DFT results

r²SCAN run on orthorhombic In3NiSr (space group Pnma) finished: Sr 4d partial density of states at the Fermi level per eV per Sr atom = 0.37, Ni 3d partial density of states at the Fermi level per eV per Ni atom = 0.43, In 5s partial density of states at the Fermi level per eV per In atom = 0.043, In 5p partial density of states at the Fermi level per eV per In atom = 0.30
r²SCAN run on Mg4Pd2Ga5 (space group P2/m) finished: Pd 4d partial density of states at the Fermi level per eV per Pd atom = 0.15, Ga 4s partial density of states at the Fermi level per eV per Ga atom = 0.088, Ga 4p partial density of states at the Fermi level per eV per Ga atom = 0.41